Simulation summary

* amorphous SiO2 with 4.1 OH/nm², reaction O-[C6H15Si]* + HfCp(NMe2)3 → O-Hf(C5H5)(NMe2)2* + [C6H15Si]NMe2 (HfCp(NMe2)3 = (cyclopentadienyl)tris(dimethylamido)hafnium) at a full inhibitor layer of butyl(dimethylamino)dimethylsilane (bound by SiMe2(nBu)(NMe2) + H* → SiC6H15* + C2H7N; 2.1 per nm²), surface cell area 1.45 nm², p = 10 Pa: transition-state theory on rev-vdW-DF2//r²SCAN+rVV10 (remark: not checked against measurements; a higher saddle may lie on the way; a spectator ligand has slipped on or left its metal; from a constrained structure, not a true saddle; one patch of a glass that a learned potential made; the separated products may be too high; the slab has a lower form; with estimated vibrations) log10 of the site-normalised net rate (s⁻¹) at 150 °C, parallel reactions not considered -34.7, log10 of the site-normalised net rate (s⁻¹) at 250 °C, parallel reactions not considered -28.9, log10 of the site-normalised net rate (s⁻¹) at 350 °C, parallel reactions not considered -25.0
* clean (0001) surface of ruthenium, reaction Hf(NMe2)4 → C8H23HfN4* + H* (by C-H scission; Hf(NMe2)4 = tetrakis(dimethylamido)hafnium) at a full inhibitor layer of butanal (bound by butanal → C4H7O* + ½ H2; 3.8 per nm²), surface cell area 1.57 nm², p = 10 Pa: transition-state theory on r²SCAN+rVV10 (remark: not checked against measurements; a product has no bond to the surface, and might desorb; assumes that the H is carried off; with estimated vibrations) log10 of the site-normalised net rate (s⁻¹) at 150 °C, parallel reactions not considered -11.6, log10 of the site-normalised net rate (s⁻¹) at 250 °C, parallel reactions not considered -10.7, log10 of the site-normalised net rate (s⁻¹) at 350 °C, parallel reactions not considered -10.0